Calculations on monoclinic RuPtInSb [No. 8] (biaxially strained by +2.4% in the (001) plane) with r2SCAN yield a volume of 20 Å³/atom.
Calculations on monoclinic Zr3Ge3N8 [No. 5] (biaxially strained by -0.5% in the (100) plane) with r2SCAN yield a volume of 13 Å³/atom.
Calculations on rhombohedral GaBP2 [No. 160] with PBE yield a volume of 16 Å³/atom.
Calculations on orthorhombic Ga5AlP6 [No. 21] with PET-OMAD-S (machine-learned potential) yield a volume of 20 Å³/atom.
With LDA, we obtain for orthorhombic ordered Cd0.5Zn0.5SnO2 [No. 44] (under 6 GPa pressure) a volume of 14 Å³/atom.
With WC, we obtain for BaPbH6 [R-3m] (at 8 GPa) a volume of 11 Å³/atom.
Calculations on monoclinic TaNbO5 [No. 10] (biaxially strained by +2.25% in the (001) plane) with PBE yield a volume of 19 Å³/atom.
Calculations on tetragonal ordered SrZr0.5Ti0.5O3 [No. 123] with MACE-MPA-0 (machine-learned potential) yield a volume of 14 Å³/atom.